harmonic transition-state theory on rev-vdW-DF2 predicts that scission of CH3NC(CH3)NCH2* into CH2NC(CH3)NCH2* and H* on the (100) face of the δ phase of Ni2Si terminated by Ni (axes b < a < c) (remark: this method missed its lab check on barriers) has a log10 of the forward rate constant in s⁻¹ (200 °C) of 1.8, a log10 of the forward rate constant in s⁻¹ (300 °C) of 3.6, a log10 of the forward rate constant in s⁻¹ (400 °C) of 4.9, a log10 of the backward rate constant in s⁻¹ (300 °C, per site at unit coverages) of 8.6 and a log10 of the reaction probability per collision from the gas (300 °C) of 0.0.